{"formula": "MgZr3N4", "sg": "Pm-3m", "case": "element: Mg", "xc": "r2SCAN, harmonic", "one-dimensional root-mean-square displacement of magnesium at 298 K from r2SCAN [Å]": 0.068}